| compound | method | remark | log₁₀(k_−1/s⁻¹), reverse step, per site with θ = 1 for each reacting adsorbate, T = 300 °C |
|---|---|---|---|
| the reaction SiHBr2* → SiHBr* + Br* on Si-terminated TaSi2(10-12) | harmonic transition-state theory on optB88-vdW//rev-vdW-DF2 | the same calculation in rev-vdW-DF2 missed its lab check on barriers; the surface itself rearranges; no saddle was found on the path | 5.7 |